Crystal; Symmetry; Theory; Frequency of the strongest IR mode [cm-1]; Intensity of the strongest IR band [km/mol]; ΣI_IR [km/mol]; Highest longitudinal-optic (LO) polar mode frequency [cm-1]
Sr5P3F; No. 193; r2SCAN+rVV10 and r2SCAN; 221; 2333; 4388; 311
FeGe4P4; No. 1; r²SCAN; 268; 746; 2703; 420
MgIn2F4; C2/c; r²SCAN; 401; 404; 2585; 479
magnesium cadmium telluride MgCdTe2; No. 156; r2SCAN+rVV10 and r2SCAN; 221; 572; 1277; 260
sodium holmium sulfide NaHoS2; No. 166; r²SCAN; 188; 1129; 1477; 313
barium hafnium selenide Ba2Hf3Se8; No. 12; r2SCAN+rVV10 and r2SCAN; 109; 932; 4057; 238
kesterite-type CZGSe; -; r²SCAN; 250; 359; 1065; 265
scandium sesquiselenide (Sc2Se3); No. 148; r²SCAN; 202; 1138; 3162; 313